First-principles data

ωB97M-V without VV10//ωB97X-D3(BJ) predicts that gaseous MnMe(CO)2 (name: dicarbonyl(methyl)manganese) (remark: not checked against measurements) has an electronic contribution to the mean static polarizability of 13.5 Å3.